reaction in which H2O2 in water oxidizes the gallium–nitrogen bond of the GaN model cluster GaCl2(H2O)-NH2, 3 additional explicit water molecules, 1 M etchant, stepwise oxidation; B3LYP-D4/C-PCM (remark: this method missed its lab check; the metal has fewer neighbors than in many solids, so may react far more easily than its film; the metal may hold too few waters; ωB97M-V's barriers on metals are below measured ones); Gibbs energy rise at 25 °C (between the two points that set ωB97M-V's barrier) 147.2 kJ/mol